First-principles data

Formula & Space group & Functional & Remark & Energy of mixing from ScTaO4 and ScNbO4 in the Cmc21 structure [meV/atom] \\
\hline
Sc2TaNbO8 & Cm & MACE-MPA-0 (machine-learned potential) & doubtful: the cell and its end members may not have kept one structure & 3.107 \\